Calculated properties

Compound, System, Theory, Remark, Nuclear quadrupole coupling constant C_Q of ¹⁷O [MHz], Quadrupole asymmetry parameter η
a-InGaZnO4 cooled at a rate of 270 × 10¹² K/s, "O atom (bonded to 1 In, 1 Ga and 2 Zn; 3.69 Å from the defect) at interstitial H (charge +1; as a hydroxyl; nearest metals Ga at 2.3 Å, Zn at 2.5 Å, Zn at 2.7 Å, In at 2.8 Å and In at 3.5 Å)", DFT (r2SCAN), such values missed their lab check; a learned potential made the glass; includes a lasting rearrangement of the glass, 2.90, 0.46